First-principles data

When Rb3Lu2Sc7Te12 (space group C2/m) is calculated with GGA-PBEsol, the theoretical density is 5.82 g/cm^3, the energy relative to competing phases is 18 meV atom⁻¹ and the electronic density of states at the Fermi level N(EF) is 0.38 per eV per atom. When Li2HgIn2S5 (space group Cm) is calculated with r²SCAN, the theoretical density is 4.29 g/cm^3, the energy relative to competing phases is 17 meV atom⁻¹ and the cohesive energy of the solid is 3.26 eV atom⁻¹. When Tm2SnS4 (space group Fd-3m) is calculated with r2SCAN+rVV10, the theoretical density is 5.30 g/cm^3 and the energy relative to competing phases is 83 meV atom⁻¹. When Mo6O17 (space group P-3m1) is calculated with r2SCAN+rVV10, the theoretical density is 4.27 g/cm^3, the energy relative to competing phases is 21 meV atom⁻¹, the cohesive energy of the solid is 5.76 eV atom⁻¹ and the electronic density of states at the Fermi level N(EF) is 0.13 per eV per atom. When Nb10ZnAl4 (space group I4/m) is calculated with r²SCAN, the theoretical density is 7.05 g/cm^3, the energy relative to competing phases is 159 meV atom⁻¹, the cohesive energy of the solid is 5.51 eV atom⁻¹ and the electronic density of states at the Fermi level N(EF) is 0.62 per eV per atom. We ran GGA-PBEsol on LiCu4Sb (space group F-43m) and found that its theoretical density is 7.72 g/cm^3 and its electronic density of states at the Fermi level N(EF) is 0.09 per eV per atom. We ran r²SCAN on ScS2 (space group P-1) and found that its theoretical density is 2.99 g/cm^3, its energy relative to competing phases is 71 meV atom⁻¹ and its cohesive energy of the solid is 5.07 eV atom⁻¹. We ran r²SCAN on BaTaSe3 (space group P63/mmc) and found that its theoretical density is 6.91 g/cm^3, its energy relative to competing phases is 4 meV atom⁻¹, its cohesive energy of the solid is 5.04 eV atom⁻¹ and its electronic density of states at the Fermi level N(EF) is 0.26 per eV per atom. We ran r²SCAN on Rb2PtTeO5 (space group P21/m) and found that its theoretical density is 5.52 g/cm^3, its energy relative to competing phases is 52 meV atom⁻¹ and its cohesive energy of the solid is 3.87 eV atom⁻¹. When Zr2Se (space group Pnnm) is calculated with r²SCAN, the theoretical density is 7.14 g/cm^3, the energy relative to competing phases is -14 meV atom⁻¹, the cohesive energy of the solid is 5.69 eV atom⁻¹ and the electronic density of states at the Fermi level N(EF) is 0.60 per eV per atom. We ran r2SCAN+rVV10 on LiDyTe2 (space group R-3m) and found that its theoretical density is 6.24 g/cm^3 and its energy relative to competing phases is -37 meV atom⁻¹. When Fe2Sb (space group P-3m1) is calculated with r²SCAN, the theoretical density is 8.15 g/cm^3, the energy relative to competing phases is 87 meV atom⁻¹, the cohesive energy of the solid is 3.87 eV atom⁻¹ and the electronic density of states at the Fermi level N(EF) is 0.40 per eV per atom.